First-principles data

- CsCl-type CsBr [Pm-3m]: PBE+D3(BJ) direction-averaged optical dielectric constant 3.040, long-wavelength index of refraction (isotropic average) 1.743, birefringence (n$_e$ − n$_o$) 0.000 [expt.: electronic permittivity 2.78 (CsCl structure, 290 K), refractive index 1.7 (single crystal, Tl-activated)]
- beta-Li$_3$N [P6$_3$/mmc], +2.25% (10-10) biaxial strain: PBE direction-averaged optical dielectric constant 5.411, long-wavelength index of refraction (isotropic average) 2.326 [expt.: unstrained Li3N (P6/mmm): refractive index 2.12 (at 589 nm, only one index listed)]